Simulation summary

r²SCAN predicts that Mg₂HgZn₂Te₅ (R3m, #160) has a hole mass (harmonic mean over directions) of 0.267 m_e.

vdW-DF-cx gives Pb₂GeO₄ (I4/mmm, #139) (at 16 GPa) a hole mass (harmonic mean over directions) of 0.525 m_e.

LDA predicts that RbCuC₂ (P4₂/mmc, #131) (remark: doubtful: it relaxed to a cell whose proportions differ from the given one's by over 8%) has a hole mass (harmonic mean over directions) of 0.893 m_e, a shear modulus (Hill average) of 18.11 GPa, a Young's modulus (Hill average) of 47.54 GPa, an elastic constant C11 of 221.1 GPa and an elastic constant C12 of 11.72 GPa.

r²SCAN gives Zn₂HgSe₃ (P1, #1) a hole mass (harmonic mean over directions) of 0.489 m_e.

HLE16 gives Na₄BaAs₂ (R3̄m, #166) a hole mass (harmonic mean over directions) of 0.967 m_e.

r²SCAN gives Mg₂LaTaO₆ (R3, #146) a hole mass (harmonic mean over directions) of 1.671 m_e, a shear modulus (Hill average) of 67.94 GPa, a Young's modulus (Hill average) of 174.0 GPa, an elastic constant C11 of 257.2 GPa and an elastic constant C12 of 107.2 GPa.

r2SCAN+D3(BJ) gives C6H10Cl4N4Pt (P-1) (remark: doubtful) a hole mass (harmonic mean over directions) of 4.769 m_e.

r²SCAN predicts that KCd₂Mg₂As₃ (R3̄m, #166) (remark: doubtful: the gap is so narrow that the bands may be inverted) has a hole mass (harmonic mean over directions) of 0.106 m_e.

GGA-PBEsol gives PbMgSn₂SeS₃ (Cm, #8) (remark: doubtful: the gap is so narrow that the bands may be inverted) a hole mass (harmonic mean over directions) of 0.181 m_e.

LDA predicts that AlGaS2 (Cm) (on the lattice of AlGaSe2) has a hole mass (harmonic mean over directions) of 0.837 m_e.

r2SCAN+rVV10+SOC gives Ga₂Te₂ClBr (Cm, #8) a hole mass (harmonic mean over directions) of 0.443 m_e.

r²SCAN predicts that LiAs₃O₈ (C2/m, #12) (under biaxial strain of +1.5% in the (001) plane) (remark: doubtful) has a hole mass (harmonic mean over directions) of 2.467 m_e.

HLE17 gives GeH₃Cl (Cmc2₁, #36) (+2% equibiaxial strain in (001), other strain components zero) (remark: doubtful) a hole mass (harmonic mean over directions) of 2.364 m_e.

GGA-PBEsol predicts that Tl₂SnCl₆ (Fm3̄m, #225) (remark: doubtful) has a hole mass (harmonic mean over directions) of 1.443 m_e.

WC gives NaLaRuH6 (F-43m) a hole mass (harmonic mean over directions) of 2.816 m_e.

GGA-PBEsol gives CdPb₃Se₂Te₂ (R3m, #160) a hole mass (harmonic mean over directions) of 0.275 m_e.

mTASK gives Sc₂NbSbO₈ (Cmmm, #65) a hole mass (harmonic mean over directions) of 1.924 m_e.

LDA gives Ba₂Si₃O₈ (P2₁, #4) (remark: doubtful) a hole mass (harmonic mean over directions) of 4.643 m_e.

r2SCAN+rVV10 predicts that YAgSTe (R-3m) (on the lattice of YAuSTe) has a hole mass (harmonic mean over directions) of 0.191 m_e.

LDA gives Pb₃STeSe (C2/m, #12) (under biaxial strain of +1.2% in the (100) plane) (remark: doubtful) a hole mass (harmonic mean over directions) of 0.130 m_e.

r²SCAN predicts that MgMo₅Te₈ (F4̄3m, #216) (remark: doubtful: the gap is so narrow that the bands may be inverted) has a hole mass (harmonic mean over directions) of 1.367 m_e.

LDA predicts that Ca₂Lu₂O₅ (P4/mmm, #123) (remark: doubtful) has a hole mass (harmonic mean over directions) of 1.636 m_e.

AK13 gives MgPb₃Se₂Te₂ (R3m, #160) a hole mass (harmonic mean over directions) of 0.220 m_e.

GLLB-SC gives Pb₆STe₅ (C2/m, #12) (under biaxial strain of -2% in the (010) plane) a hole mass (harmonic mean over directions) of 0.145 m_e.

r2SCAN+rVV10 gives Ge2ZnO2Cl2 (C2/m) a hole mass (harmonic mean over directions) of 1.734 m_e.

r2SCAN+rVV10 predicts that C6H14F2N2O10Sn2 (P-1) (at 1 GPa) (remark: doubtful) has a hole mass (harmonic mean over directions) of 2.233 m_e.

GGA-PBEsol predicts that Al₄InGaP₄As₂ (Cm, #8) (+4.5% axial strain in the [001] direction) has a hole mass (harmonic mean over directions) of 0.225 m_e, an energy relative to the unstrained cell of 14.96 meV/atom and a uniaxial stress, positive in tension of 4.931 GPa.

r²SCAN gives Pb₂Zn₂SeTe₃ (P4̄m2, #115) (remark: doubtful: the gap is so narrow that the bands may be inverted) a hole mass (harmonic mean over directions) of 0.429 m_e.

MVS predicts that CsHgTlCl₆ (P312, #149) (+3% axial strain in the [112̄0] direction) (remark: doubtful) has a hole mass (harmonic mean over directions) of 7.478 m_e.

r²SCAN gives IrSbP (P2₁/c, #14) (under biaxial strain of -0.8% in the (001) plane) (remark: doubtful) a hole mass (harmonic mean over directions) of 0.337 m_e.

GGA-PBEsol gives GaAl₂P₃ (P3m1, #156) a hole mass (harmonic mean over directions) of 0.285 m_e.

r²SCAN gives ZnMoO₄ (I4₁/a, #88) a hole mass (harmonic mean over directions) of 2.953 m_e.